CaAlSiN3 (P21) was studied in HSEsol, where its lowest optical-branch frequency at the BZ center (negative for an imaginary mode) equals 186.0 1/cm.

tetragonal BeHg4Se5 (I-4, #82) (under biaxial strain of +2% in the (001) plane, other dimensions fixed) was studied in vdW-DF2, where its lowest optical-branch frequency at the BZ center (negative for an imaginary mode) equals 16.10 1/cm.